DFT results

BaCdPF (space group P4/nmm), temperature: 300, carriers: electrons, doping: 19 | DFT-r2SCAN | effective polar phonon frequency in energy units 32 meV | longitudinal modulus used as AMSET input 90 GPa
sulvanite-type Cu3NbTe4, temperature: 600, carriers: electrons, doping: 19 | DFT-r2SCAN | effective polar phonon frequency in energy units 17 meV | longitudinal modulus used as AMSET input 65 GPa
O4PbZr (space group I41/a) | phonons at Γ and the response to a field (r²SCAN) | effective polar phonon frequency in energy units 38 meV
Cd2InLiSe4 (space group Cm), temperature: 300, carriers: holes, doping: 19 | DFT-r2SCAN | effective polar phonon frequency in energy units 22 meV | longitudinal modulus used as AMSET input 61 GPa
Se5Sn (space group C2/m) | phonons at Γ and the response to a field (r²SCAN+rVV10) | effective polar phonon frequency in energy units 22 meV
MgO3Pb2 (space group Pnma) | phonons at Γ and the response to a field (r²SCAN) | effective polar phonon frequency in energy units 29 meV